Computed values

PET-OMat-S (machine-learned potential) gives Li2CaSrH6 (No. 123) a polycrystalline shear modulus in the Voigt-Reuss-Hill approximation of 48.85 GPa, a polycrystalline Young's modulus (Hill) of 106.8 GPa, an elastic constant C11 of 110.3 GPa, an elastic constant C12 of 12.31 GPa, an elastic constant C13 of 9.44 GPa and an elastic constant C33 of 110.9 GPa.
r2SCAN predicts that Sc2GaN3 (P-6m2) has a polycrystalline shear modulus in the Voigt-Reuss-Hill approximation of 76.15 GPa, a polycrystalline Young's modulus (Hill) of 199.4 GPa, a VRH Poisson's ratio of 0.309, a longitudinal sound velocity vl (polycrystalline) of 7.897 km/s and an isotropic aggregate VS of 4.148 km/s.
PBEsol gives CdHg2STe2 (No. 156) a polycrystalline shear modulus in the Voigt-Reuss-Hill approximation of 13.68 GPa, a polycrystalline Young's modulus (Hill) of 37.29 GPa, an elastic constant C11 of 67.29 GPa, an elastic constant C12 of 35.08 GPa, an elastic constant C13 of 31.78 GPa and an elastic constant C33 of 75.69 GPa.
PET-MAD-S 1.6 (machine-learned potential) predicts that K3Na2Br5 (I4/mmm) has a polycrystalline shear modulus in the Voigt-Reuss-Hill approximation of 10.52 GPa, a polycrystalline Young's modulus (Hill) of 26.24 GPa, an elastic constant C11 of 30.56 GPa, an elastic constant C12 of 15.80 GPa, an elastic constant C13 of 5.46 GPa and an elastic constant C33 of 41.46 GPa.
PET-MAD-S 1.6 (machine-learned potential) predicts that Ta2Nb4AsP5 (Cm) has a polycrystalline shear modulus in the Voigt-Reuss-Hill approximation of 98.00 GPa, a polycrystalline Young's modulus (Hill) of 245.9 GPa, a VRH Poisson's ratio of 0.255, a longitudinal sound velocity vl (polycrystalline) of 6.005 km/s, an isotropic aggregate VS of 3.445 km/s and a θD from the mean sound velocity of 450.8 K.
MACE-MPA-0 (machine-learned potential) gives Cd2Mn3O5 (No. 139) a polycrystalline shear modulus in the Voigt-Reuss-Hill approximation of 53.30 GPa, a polycrystalline Young's modulus (Hill) of 143.2 GPa, an elastic constant C11 of 238.3 GPa, an elastic constant C12 of 107.0 GPa, an elastic constant C13 of 122.2 GPa and an elastic constant C33 of 196.7 GPa.
SevenNet-0 (machine-learned potential) predicts that Mg3Cd5O8 (Pm) has a polycrystalline shear modulus in the Voigt-Reuss-Hill approximation of 26.31 GPa, a polycrystalline Young's modulus (Hill) of 72.45 GPa, a VRH Poisson's ratio of 0.377, a longitudinal sound velocity vl (polycrystalline) of 5.038 km/s, an isotropic aggregate VS of 2.238 km/s and a θD from the mean sound velocity of 304.4 K.
MACE-MPA-0+D3(BJ) (machine-learned potential) gives Sr2Ta2O7 (Fd-3m) a polycrystalline shear modulus in the Voigt-Reuss-Hill approximation of 85.76 GPa, a polycrystalline Young's modulus (Hill) of 215.1 GPa, an elastic constant C11 of 235.9 GPa, an elastic constant C12 of 100.6 GPa, an elastic constant C44 of 100.5 GPa and a VRH Poisson's ratio of 0.254.